First-principles data

GaAl₃BAs₅(11-20) slab (space group R3m, No. 160), 3.9 Å film by MS-PBEl (remark: doubtful: it includes the strain energy of another functional's geometry) → surface energy γ 0.46 J/m2
MgSc₆Cu₅(010) slab (space group Cmmm, No. 65), 13.8 Å film by MACE-MPA-0 (machine-learned potential) → surface energy γ 1.15 J/m2
Mg₃IrCu(100) slab (space group Cmcm, No. 63), 8.9 Å film by MS-B86bl (remark: doubtful: it includes the strain energy of another functional's geometry) → surface energy γ 1.09 J/m2
YMn₂B₂(100) slab (space group I4/mmm, No. 139), 6.9 Å film by rVV10 (remark: doubtful: it includes the strain energy of another functional's geometry) → surface energy γ 2.48 J/m2